We ran DFT-r2SCAN on Sc8C5F3 (P-4m2) and found that its volumetric mass density is 3.88 g/cc, its energy relative to competing phases is 64 meV per atom, its cohesive energy is 6.13 eV atom⁻¹ and its DOS(E_F) is 0.20 per eV per atom.
We ran r2SCANh on Sr4RuO6 (R-3c) and found that its theoretical minimum direct band gap is 1.53 eV, its theoretical band gap including spin-orbit coupling is 1.45 eV, its volumetric mass density is 5.62 g/cc and its energy relative to competing phases is -11 meV per atom.
We ran DFT-r2SCAN on Y3Sc2Ga3O12 (Ibca) and found that its elongation of the Wulff shape is 1.05, its degree of flatness of the equilibrium particle shape is 1.1, its area fraction of the dominant facet family in the Wulff shape is 26 %, its average surface energy γ_avg of the Wulff particle is 1.43 J m-2, its formation energy of a 5-nanometer particle is -3.065 eV atom⁻¹ and its Wulff crystal sphericity is 0.95.
When a Ta2Ni7Te(001) slab (I4mm) (NM calculation) is calculated with r2SCAN+rVV10, the surface formation energy is 0.27 J m-2.